Ni$_3$N [P6$_3$22, hexagonal] / r2SCAN+rVV10 / near-Fermi-level density of states (DOS, window half-width ≈ 0.2 eV): 0.570 states/eV per atom
Fe2PtNi5 [Cmmm] / r²SCAN / near-Fermi-level density of states (DOS, window half-width ≈ 0.2 eV): 0.607 states/eV per atom / spin polarisation in the vicinity of the Fermi level: -54.03 % / maximum local spin moment: 3.215 μB